Simulation summary

DFT (PBEsol) gives Sc4RuCuAgGa (R-3m) ((2,2) superlattice) a density of states within about 0.4 eV of the Fermi level of 0.620 states/eV per atom.
DFT (PBEsol) predicts that Y6ZnCdN2 (Pmma) ((2,2) superlattice) has a calculated band gap of 0.00 eV.